o-Hf0.5Zr0.5O2(100) on a-SiO2, Hf atom (bonded to 7 O at 1.93 to 2.26 Å; 2.7 Å from the defect's centre; 1.3 Å into the orthorhombic Hf0.5Zr0.5O2 from the interface) at interstitial H (charge +1; 4.0 Å into the orthorhombic Hf0.5Zr0.5O2 from the interface) in a stack by PBEsol ΔSCF on HSE06 geometries (remark: atoms' shifts narrowly missed their lab check; one small model of the interface; the alloy is an ordered stand-in; the frozen core made Hf's shifts 21% too large in test molecules) => core-level Hf 4f binding-energy shift (relative to the mean line inside the orthorhombic Hf0.5Zr0.5O2 without the defect) 0.18 eV, initial-state part of the Hf 4f shift (relative to the mean line inside the orthorhombic Hf0.5Zr0.5O2 without the defect) 0.07 eV, final-state (screening) component of the Hf 4f binding-energy shift with respect to the mean peak position inside the orthorhombic Hf0.5Zr0.5O2 without the defect 0.11 eV